Computed values

| Formula | Theory | Remark | Forward barrier Ea,fwd, referenced to the adsorbed reactant [eV] |
|---|---|---|---|
| the reaction HCO* → CO* + H* on Al-terminated Al3Ta(110) | optB88-vdW//rev-vdW-DF2 | the same calculation in rev-vdW-DF2 missed its lab check | 1.11 |